Simulation summary

compound	space group	case	functional	minimum optical phonon frequency ω_min at the Γ point (imaginary modes negative) [cm⁻¹]
InGa₂Te₂Se	Cm	biaxial ε∥ = -3%, (001) plane	r²SCAN+D3(BJ)	37.52
MgFePt2	P4/mmm	-	r2SCAN	78.10
hexagonal Al₄SiC₄	-	+3% [11̄00] uniaxial strain	r2SCAN	84.53
3R-NbS2	R3m	+1.5% shear strain between [11-20] and [1-100]	optB88-vdW	206.3
Ti₄PtCu	P4/mmm	in the Ti₄PtAg lattice	PET-OMat-S (machine-learned potential)	65.38
As2Se3	C2/m	-0.5% uniaxial strain along [010]	MACE-MPA-0+D3(BJ) (machine-learned potential)	45.07
Sc₃CoPt₂	P4/mmm	-	r2SCAN	75.31
WInO₄	Cmmm	biaxial ε∥ = +2%, (001) plane	HSE06	104.7
SrBi₂O₄	C2/m	biaxial ε∥ = +1.5%, (100) plane	rVV10	37.01
ordered FrNaTe₀.₇₅Se₀.₂₅	I4mm	+2% [110] uniaxial strain	PET-MAD-S 1.6 (machine-learned potential)	19.69
zirconium monotelluride (ZrTe)	P4/nmm	-	PET-OMat-S (machine-learned potential)	65.49
BaNi₃Ga₂	P6/mmm	-	BEEF-vdW	26.24